First-principles data

Q: What does r2SCAN+rVV10 give for an F atom (bonded to Al of the surface) of reacted CF2 (split into CF (on Al and O) and F (on Al)) on Al2O3(0001) (α phase, clean surface) (coverage 0.73 per nm²) (remark: other products may be lower)?
A: The F–Al(surf) bond length is 1.65 Å and the height z (z = 0 at the top heavy atom of the adsorbate-free surface) is 2.4 Å.

Task: estimate the r2SCAN+rVV10 result for an F atom (bonded to Al and Ni of the surface; one of 2 alike) of reacted SF4 (split into S (on Al and Ni), 2 × F (on Al and Ni) and 2 × F (on Al)) on NiAl(110) (clean surface) (coverage 1.08 per nm²) (remark: other products may be lower).
Answer: F–Al(surf) bond length 1.73 Å, F–Ni(surf) bond length 2.16 Å and height z (z = 0 at the top heavy atom of the adsorbate-free surface) 1.4 Å

Q: What does r2SCAN+rVV10 give for an F atom (bonded to Al and 2 Ru of the surface) of reacted SF4 (split into FS (on Ru), F (on Al) and 2 × F (on Al and Ru)) on RuAl(110) (clean surface) (coverage 1.00 per nm²) (remark: other products may be lower)?
A: The F–Al(surf) bond length is 1.77 Å, the shortest F(adsorbate)–Ru(surface) bond length is 2.29 Å, the longest adsorbate–surface F–Ru bond is 2.39 Å and the height z (z = 0 at the top heavy atom of the adsorbate-free surface) is 1.4 Å.

Q: What does r2SCAN+rVV10 give for an F atom (bonded to Al) of intact adsorbed AlF3 on (101) surface of α-cristobalite SiO2 with a single-silanol density of 4.9 nm⁻² (coverage 0.61 per nm²)?
A: The d(F–Al) is 1.64 Å and the height z (z = 0 at the top heavy atom of the adsorbate-free surface) is 2.7 Å.

Task: estimate the r2SCAN+rVV10 result for a surface F atom (bonded to Al, and to Hf of the adsorbate; 0.2 Å below the adsorbate-free surface's top heavy atom; one of 2 alike) beside intact adsorbed HfCl4 on AlN(0001) with 3/4 ML of F (1 ML = one per top-layer Al atom) (coverage 1.00 per nm²) (remark: the slab has an unscreened polarization field; a bond of the surface opens).
Answer: d(F–Al) 1.72 Å and surface–adsorbate F–Hf bond length 2.12 Å